At the PBEsol ΔSCF on r2SCAN+rVV10 geometries level, a surface Hf atom (bonded to 5 O, and to O of the adsorbate; 0.9 Å below the adsorbate-free surface's top heavy atom; one of 2 alike) beside reacted H2O (split into OH (on Hf) and H (on O)) on clean (001) face of HfO2 in the monoclinic phase (θ = 0.95 nm⁻²) (remark: its lab check passed, but had no case like this; the surface is metastable, as it has a lower form; other products may be lower; less sure for a transition metal in a compound) shows a core-level Hf 4f7/2 binding-energy shift (relative to the substrate's own line) of -0.07 eV.